First-principles data

crystal & space group & method & remark & formation enthalpy [eV per atom] \\
\hline
RbNa2TaSe4 & I-42m & BEEF-vdW & doubtful: it includes the strain energy of another functional's geometry & -1.07 \\
Ti4VGa5 & P4/mmm & SG4 & doubtful: it includes the strain energy of another functional's geometry & -0.48 \\
MgYPt2Si2 & P-3m1 & HSE06 & doubtful: it includes the strain energy of another functional's geometry & -1.07 \\
CdHgZn3Te5 & Cm & r2SCAN+D3(BJ)+SOC & doubtful: it includes the strain energy of another functional's geometry & -0.45 \\
ScPtGe & Pnma & PBEsol & - & -1.12 \\
Cs3RbK2Sb2 & P3m1 & r2SCAN & - & -0.55 \\
KNaRu2O6 & C2/c & BEEF-vdW & not the ground state; doubtful: it includes the strain energy of another functional's geometry & -1.24 \\
Sn2ZnO3 & Pmn21 & HSE06+D3(BJ) & doubtful: it includes the strain energy of another functional's geometry & -1.18 \\
Co3Al4 & R-3m & PET-OMat-S (machine-learned potential) & - & -0.49 \\
Cu5In & P-62m & r2SCAN+D3(BJ)-ATM & - & 0.01 \\
Li8SO3 & Pm-3m & AM05 & - & -1.55 \\
La2Pt2In & P4/mbm & vdW-DF-cx & doubtful: it includes the strain energy of another functional's geometry & -1.03 \\